Calculated properties

[optB88-vdW//rev-vdW-DF2] CH2CCHCCH(ads) → CHCCHCCH(ads) + H(ads) on the Ir(100) surface (remark: not checked against measurements): ΔEr (each adsorbed species calculated separately) = 0.02 eV
[r²SCAN+rVV10] Ge(111) with a full layer of H, one on each top Ge atom, etch step (*Ge)Ge(OH)3 + H(g) → *Ge• + GeH(OH)3(g) (H• breaking the last Ge-Ge back bond), surface unit cell of 1.25 nm² (remark: not checked against measurements): reaction energy from the separated reactants to the separated products = -0.85 eV, reaction energy from the separated reactants to the adsorbed products, before desorption = -1.19 eV, energy of the desorbed gaseous product relative to its adsorbed state = 0.35 eV
[r²SCAN+rVV10//rev-vdW-DF2] surface step Al(C2H5)Br2* → AlBr2* + C2H5* on Al-terminated ZrAl3(110) with the D0₂₃ structure (remark: this method puts whole depositions too far uphill): ΔEr (each adsorbed species calculated separately) = 0.29 eV
[rev-vdW-DF2] reaction Al(EtCp)Cl* → Al(EtCp)* + Cl* on Al-terminated Ni2Al3(10-11) (remark: this method puts whole depositions too far uphill): ΔEr (each adsorbed species calculated separately) = -0.25 eV
[rev-vdW-DF2] SiH2Cl2(ads) → SiHCl2(ads) + H(ads) on Si-terminated CoSi2(111), iPr-dad-precovered at 0.7 nm⁻², 1.49 nm² cell, iPr-dad: 1,4-diisopropyl-1,4-diazabutadiene (remark: not checked against measurements): ΔEr (each adsorbed species calculated separately) = -1.17 eV
[RPBE//rev-vdW-DF2] decomposition of surface-bound HCOOH to surface-bound COOH and H on Ru(0001) with 5.9 coadsorbed CH3 per nm², 1.02 nm² surface supercell (remark: not checked against measurements): ΔEr (each adsorbed species calculated separately) = -0.72 eV
[optB88-vdW//rev-vdW-DF2] reaction Ta(CH3NCH2)(N(CH3)2)4* → Ta(N(CH3)2)4* + CH3NCH2* on N-terminated ε-TaN(10-11) (remark: this method puts whole depositions too far uphill): ΔEr (each adsorbed species calculated separately) = -2.34 eV
[optB88-vdW//rev-vdW-DF2] bond scission in Mo(NH3)(PF3)2* to give Mo(PF3)2* and NH3* on a β-Mo2N(001) slab terminated by Mo and N atoms (remark: this method puts whole depositions too far uphill; the program warned about an electronic state): ΔEr (each adsorbed species calculated separately) = -0.21 eV
[optB88-vdW//rev-vdW-DF2] Al(N(CH3)2)2(Cp)* → Al(N(CH3)2)2* + (Cp)* on the Al/Ru-terminated RuAl(110) surface (remark: this method puts whole depositions too far uphill; an adsorbate's ring lies on the surface, and has nearly left its metal): ΔEr (each adsorbed species calculated separately) = 0.26 eV
[r²SCAN+rVV10//rev-vdW-DF2] reaction Hf(HN(CH3)2)CpN* → HfCpN* + HN(CH3)2* on Hf/N-terminated HfN(100) (remark: this method puts whole depositions too far uphill): ΔEr (each adsorbed species calculated separately) = -0.45 eV
[rev-vdW-DF2] CH2CO(ads) → CH2C(ads) + O(ads) on the Rh(100) surface (remark: not checked against measurements): ΔEr (each adsorbed species calculated separately) = 0.06 eV
[RPBE//r²SCAN+rVV10] beta-Si3N4 (0001) surface bearing 6.0 NH2 and 6.0 NH per nm², etch step (*N)2(*NH)Si(NH2) + HCl(g) + H2O(g) → (*N)2(*NH)SiCl + H2O(g) + NH3(g) (HCl replacing NH2, with H2O as the proton's relay), surface unit cell of 1.50 nm² (remark: not checked against measurements): reaction energy from the separated reactants to the separated products = -0.49 eV, reaction energy from the separated reactants to the adsorbed products, before desorption = -0.71 eV, total desorption energy of both gaseous products = 0.22 eV